Computed values

Crystal, Symmetry, System, Theory, Remark, Enthalpy of formation [eV atom⁻¹], experiment
Re4S3Se3Te2, Pm, -, PBE+D3(BJ), -, -0.23, -
Hf2TiNbN4, Imma, Imma atomic arrangement with 46% mixed pairs, TPSS, doubtful: it includes the strain energy of another functional's geometry, -1.65, -
Ga2NAs, Pmn21, -, r2SCAN, -, -0.33, -
CdNbSb2, P3m1, -, PBE, -, 0.31, -
Zr3SSe5, P3m1, -, PBEsol, doubtful: it includes the strain energy of another functional's geometry, -1.41, -
Sc2Nb2AuAg, P1, ordered P1 structure, optB86b-vdW, doubtful: it includes the strain energy of another functional's geometry, -0.12, -
Sb4S3Se3, P2/m, -, PET-OMat-S (machine-learned potential), doubtful: it includes the strain energy of another functional's geometry, -0.22, -
Pb2HfSnO6, R3m, -, MACE-MPA-0 (machine-learned potential), -, -2.14, -
Ag9In2Sb, P2/m, -, MACE-MPA-0 (machine-learned potential), -, -0.02, -
h-BN, P63/mmc, -, PET-OMat-S (machine-learned potential), doubtful: it includes the strain energy of another functional's geometry, -1.31, "formation enthalpy = -254.4 kJ/mol, or -1.318 eV/atom (hexagonal, 298 K)"
ZrHf2Nb, Pmm2, -, PET-OMAD-S (machine-learned potential), -, 0.11, -
Sc2AlN3, C2/c, -, PBE, -, -1.58, -